| Crystal | Space group | Case | Method | Remark | Electron affinity (EA) [eV] |
|---|---|---|---|---|---|
| ScSbSeTe2 | - | neutral antisite Te on the Se sublattice (Te_Se) in a sheet, supercell of 35 atoms | HSEsol | doubtful | 4.08 |
| Au2S3 (auric sulfide) | No. 43 | (010) face, film thickness 7.1 Å | PBE+D4 | - | 4.81 |
| InS (indium monosulfide) | No. 160 | free-standing 2D crystal, 2 monolayers | DFT (LDA) | - | 4.99 |
| PdSeS | No. 29 | (100) face, film thickness 8.8 Å | WC | - | 4.58 |